First-principles data

Yb4Ag3PtSb4 in P-43m was studied in optB86b-vdW (remark: doubtful: it includes the strain energy of another functional's geometry), where its energy of mixing from YbPtSb and YbAgSb in the F-43m structure equals 2.714 meV/atom.